Calculated properties

Formula  Space group  Theory  Remark  Longitudinal acoustic velocity (polycrystalline average) [km/s]  v$_t$ (polycrystal) [km/s]  Debye temperature derived from elastic moduli [K]
TiMnPt$_2$  No. 139  DFT-PBEsol  -  4.915  2.671  365.0
Pt6SiGe3  C2/m  DFT-PBEsol  -  4.291  1.963  263.3
TaNb$_2$Ru$_6$Pt$_3$  No. 12  DFT-PBEsol  -  6.020  3.439  466.2
Mo2SiGe3  Amm2  DFT-PBEsol  -  6.894  4.327  582.5
CoNi$_3$Cu$_2$Sn$_2$  No. 69  DFT-PBEsol  -  5.335  2.785  397.3
Sc$_3$InO  No. 221  PET-OMat-S (machine-learned potential)  -  5.898  3.420  433.4
IrGe$_2$  No. 225  PET-OMat-S (machine-learned potential)  -  3.888  0.921  119.9
Ta$_2$CrFe  No. 123  DFT-PBEsol  -  5.082  2.498  346.3
ordered In$_{0.25}$Ga$_{0.5}$Al$_{0.25}$Sb  No. 38  DFT-PBEsol  -  3.973  2.219  236.2
Sr2In3Sn  Cm  DFT-PBEsol  -  3.291  1.792  193.3
Rb4AuCl3  Pm-3m  PET-MAD-S 1.6 (machine-learned potential)  -  2.715  1.563  154.4
SrCaAgAs  No. 216  MACE-MPA-0 (machine-learned potential)  -  3.203  1.665  185.5
ordered Ba$_{0.25}$Sr$_{0.75}$HN  No. 44  DFT-PBEsol  -  3.911  1.771  238.8
Ba4Sc4As3P  I4mm  DFT-PBEsol  -  3.129  1.765  185.1
Cs3NaMoWO8  P3m1  DFT-PBEsol  -  2.916  1.560  190.6
Li$_2$AcAlTeSe$_2$S  No. 1  DFT-PBEsol  -  3.834  2.109  244.1
ScAlNb$_2$O$_8$  No. 3  DFT-PBEsol  -  7.683  3.813  576.8
Ca$_4$Sc$_6$O$_{13}$  No. 217  rigid-ion Morse (force field)  -  6.128  2.487  314.5
Sc$_6$In$_2$CN  No. 225  DFT (LDA)  -  6.930  4.291  545.4
ordered SrTe$_{0.2}$S$_{0.6}$Se$_{0.2}$  No. 8  DFT-PBEsol  -  4.509  2.653  284.9
Ti$_3$Rh  No. 225  MACE-MPA-0 (machine-learned potential)  not the ground state  5.311  1.887  255.2
Cs$_2$NaRhCl$_6$  No. 225  PET-MAD-S 1.6 (machine-learned potential)  -  3.514  2.061  226.3
HfGe  Fm-3m  PET-OMAD-S (machine-learned potential)  -  4.327  2.371  293.4
Ta$_4$Mo  No. 12  DFT-PBEsol  -  4.418  2.069  269.0